Q: What does LDA on r²SCAN+rVV10 geometries give for a free-standing HfO2 slab (parent phase: polar orthorhombic Pca21, orientation: (010), cation layers: 6) (polar axis c, 2×1 cell, bare, doped with 2 Al for Hf and 1 O vacancy per 53 Å² cell, dopants in the outermost cation layer at the face with the higher vacuum level before doping) (remark: not checked against measurements)?
A: The energy to dissolve Al from α-alumina, with the displaced host cations forming monoclinic HfO2 is 0.253 eV per Al and the doping-induced change in the work function difference between faces (initially higher vacuum-level face minus initially lower) is -0.25 eV.

Q: What does r²SCAN+rVV10 give for a free-standing (-111) film of 6 cation layers cut from monoclinic (P21/c) ZrO2 (2×1 cell, bare, doped with 2 Al for Zr and 1 O vacancy per 89 Å² cell, dopants in the second cation layer) (remark: not checked against measurements)?
A: The energy to dissolve Al from α-alumina, with the displaced host cations forming monoclinic ZrO2 is 1.486 eV per Al and the E_vac offset change vs. undoped film (dopant-side face − far face) is -0.21 eV.